hybrid DFT (HSE06) run on delta-Al₃Pd₂ finished: V/N = 15.9 Å^3/atom
DFT (LDA) run on PtFe (R-3m) finished: density of states within about 0.2 eV of the Fermi energy = 0.871 states/eV per atom, mean carrier speed at the Fermi energy = 4.028 10⁵ m/s, near-EF spin polarization = -53.66 %, largest on-site spin moment = 2.877 μB; vs lab value: PtFe (CuAuI type, P4/mmm): ordered moment = 2.8 μB (for Fe, 300 K, atomically ordered)
DFT (r2SCAN) run on InSnBa₂ (Cm, No. 8), -4.5% uniaxial strain along [100] finished: distance from In to its farthest first-shell neighbor = 2.935 Å, average transverse strain = 1.277 %
DFT (LDA) run on NiCoTa (Cmcm, No. 63) finished: V/N = 12.3 Å^3/atom
PBEsol+D3(BJ) run on ordered In₀.₅Al₀.₅S₀.₂₅Te₀.₇₅ (P3m1, No. 156) finished: calculated minimum vertical band gap = 0.512 eV
vdW-DF-C09 run on ε-MoO₃, +3% shear strain between [100] and [010] finished: calculated band gap Eg = 1.53 eV; vs lab value: unstrained MoO3 (α, orthorhombic): band gap = 3.0 eV (bulk, approximate value)
WC run on GaLuO₃ (Pm3̄m, No. 221) finished: average electron effective mass = 0.48 m₀
DFT-PBEsol run on Fe₂BeSi (Fm3̄m, No. 225), on the lattice of CoFe2Si finished: average nearest-neighbor distance = 2.388 Å, average nearest-neighbor distance at the 8-coordinate Be site = 2.388 Å
rev-vdW-DF2 run on ordered BiSbS₀.₅Te₂.₅ (R3m, No. 160), +1% uniaxial strain along [11-20] finished: energy relative to the unstrained structure = 0.480 meV/atom, uniaxial stress (tension positive) = 0.479 GPa
DFT-PBEsol run on Ni₃Pt₄Pd₂Fe₃ (P2/m, No. 10) finished: ΔEf = -0.15 eV/atom
PET-OMat-S (machine-learned potential) run on ordered In₀.₆Ga₀.₄As (C2, No. 5), -1.2% biaxial strain in the (100) plane finished: energy relative to the unstrained structure = 2.043 meV/atom, mean in-plane stress σ∥ (positive = tensile) = -1.037 GPa
DFT (r2SCAN) run on Ga5Al2P3Sb4 (R3m) finished: V/N = 25.1 Å^3/atom
DFT (LDA) run on Al₂Rh₃Fe (P4/mmm, No. 123) finished: ΔEf = -0.70 eV/atom
mBEEF run on CoPS (Pca2₁, No. 29) finished: optical transition energy (median) = 3.920 eV
DSH run on ordered Rb₀.₂₅K₀.₇₅I (Cmmm, No. 65), on the lattice of RbTl3I4 finished: calculated minimum vertical band gap = 6.459 eV
DFT (LDA) run on SnMnNa₂Se₄ (I4̄, No. 82) finished: largest on-site spin moment = 3.876 μB
DFT (r2SCAN) run on GaMo₂C MAX phase, -0.8% uniaxial strain along [0001] finished: average transverse strain = 0.372 %
optB86b-vdW run on hcp Ar (P6₃/mmc, No. 194) (remark: doubtful) finished: hole effective mass (harmonic mean over directions) = 3.684 m₀
DFT (r2SCAN) run on La2Hf2O7 (C2/m) (remark: doubtful) finished: hole effective mass (harmonic mean over directions) = 1.770 m₀
DFT (LDA) run on Rh₄MnNb₅ (P4/mmm, No. 123) finished: density of states within about 0.2 eV of the Fermi energy = 0.854 states/eV per atom
DFT-PBEsol run on IrRuO3 (Pm-3m) (remark: doubtful) finished: density of states within about 0.2 eV of the Fermi energy = 1.146 states/eV per atom, near-EF spin polarization = -34.19 %
DFT (r2SCAN) run on Rh₇Ge (Pmm2, No. 25), on the lattice of Co7Ge finished: density of states within about 0.2 eV of the Fermi energy = 0.859 states/eV per atom
MACE-MPA-0 (machine-learned potential) run on ordered Cd₀.₆Hg₀.₄S₀.₂Se₀.₈ (R3m, No. 160) finished: bulk modulus K = 40 GPa
DFT-PBEsol run on ordered Cd₀.₅Zn₀.₅S (P4̄m2, No. 115) finished: V/N = 21.9 Å^3/atom